First-principles data

W2Rh9Pt [P4/mmm] | r2SCAN | imaginary part of the interband dielectric function at 0.5 eV 107 | imaginary part of the interband dielectric function at 0.75 eV 94 | imaginary part of the interband dielectric function at 1 eV 78 | imaginary part of the interband dielectric function at 1.25 eV 66 | imaginary part of the interband dielectric function at 1.5 eV 65 | imaginary part of the interband dielectric function at 2 eV 45
In2Zn2Ca2Sr [R-3m] | r2SCAN | imaginary part of the interband dielectric function at 0.5 eV 22 | imaginary part of the interband dielectric function at 0.75 eV 18 | imaginary part of the interband dielectric function at 1 eV 9.9 | imaginary part of the interband dielectric function at 1.25 eV 17 | imaginary part of the interband dielectric function at 1.5 eV 32 | imaginary part of the interband dielectric function at 2 eV 25
SnAu4Sb [C2/m] | r2SCAN | imaginary part of the interband dielectric function at 0.5 eV 99 | imaginary part of the interband dielectric function at 0.75 eV 75 | imaginary part of the interband dielectric function at 1 eV 42 | imaginary part of the interband dielectric function at 1.25 eV 34 | imaginary part of the interband dielectric function at 1.5 eV 31 | imaginary part of the interband dielectric function at 2 eV 18
RhNiLaGe2 [I-4m2] | r2SCAN | imaginary part of the interband dielectric function at 0.5 eV 46 | imaginary part of the interband dielectric function at 0.75 eV 30 | imaginary part of the interband dielectric function at 1 eV 22 | imaginary part of the interband dielectric function at 1.25 eV 16 | imaginary part of the interband dielectric function at 1.5 eV 14 | imaginary part of the interband dielectric function at 2 eV 14
CuAgZn3 [Pnma] | r2SCAN | imaginary part of the interband dielectric function at 3 eV 9.2 | imaginary part of the interband dielectric function at 5 eV 3.7
Sc4Ni3C5 [C2/m] | r2SCAN | imaginary part of the interband dielectric function at 0.5 eV 50 | imaginary part of the interband dielectric function at 0.75 eV 39 | imaginary part of the interband dielectric function at 1 eV 30 | imaginary part of the interband dielectric function at 1.25 eV 21 | imaginary part of the interband dielectric function at 1.5 eV 17 | imaginary part of the interband dielectric function at 2 eV 11
Ga2Pt3Pd [Pmc2_1] | r2SCAN | imaginary part of the interband dielectric function at 3 eV 12 | imaginary part of the interband dielectric function at 5 eV 7.0
Ga7NiBa2 [P-4m2] | r2SCAN | imaginary part of the interband dielectric function at 3 eV 15 | imaginary part of the interband dielectric function at 5 eV 6.7
Ga2Zn2Rh2Mg [R-3m] | r2SCAN | imaginary part of the interband dielectric function at 0.5 eV 69 | imaginary part of the interband dielectric function at 0.75 eV 31 | imaginary part of the interband dielectric function at 1 eV 18 | imaginary part of the interband dielectric function at 1.25 eV 11 | imaginary part of the interband dielectric function at 1.5 eV 10 | imaginary part of the interband dielectric function at 2 eV 13
SnPd2BaSb [P4/nmm] | r2SCAN | imaginary part of the interband dielectric function at 3 eV 5.6 | imaginary part of the interband dielectric function at 5 eV 7.1
Ga2ZnAg5 [Pbam] | r2SCAN | imaginary part of the interband dielectric function at 0.5 eV 69 | imaginary part of the interband dielectric function at 0.75 eV 36 | imaginary part of the interband dielectric function at 1 eV 40 | imaginary part of the interband dielectric function at 1.25 eV 28 | imaginary part of the interband dielectric function at 1.5 eV 15 | imaginary part of the interband dielectric function at 2 eV 6.0
PtTbP [P-6m2] | r2SCAN | imaginary part of the interband dielectric function at 0.5 eV 15 | imaginary part of the interband dielectric function at 0.75 eV 21 | imaginary part of the interband dielectric function at 1 eV 12 | imaginary part of the interband dielectric function at 1.25 eV 5.9 | imaginary part of the interband dielectric function at 1.5 eV 14 | imaginary part of the interband dielectric function at 2 eV 13
Al4Zn2Ti3 [C2/m] | r2SCAN | imaginary part of the interband dielectric function at 3 eV 14 | imaginary part of the interband dielectric function at 5 eV 21
Ni3Y2 [Cmce] | r2SCAN | imaginary part of the interband dielectric function at 0.5 eV 70 | imaginary part of the interband dielectric function at 0.75 eV 48 | imaginary part of the interband dielectric function at 1 eV 40 | imaginary part of the interband dielectric function at 1.25 eV 32 | imaginary part of the interband dielectric function at 1.5 eV 30 | imaginary part of the interband dielectric function at 2 eV 25
AuRhSr2C [P4/mmm] | r2SCAN | imaginary part of the interband dielectric function at 3 eV 7.1 | imaginary part of the interband dielectric function at 5 eV 3.7
YSc2Ga4 [Immm] | r2SCAN | imaginary part of the interband dielectric function at 3 eV 9.3 | imaginary part of the interband dielectric function at 5 eV 11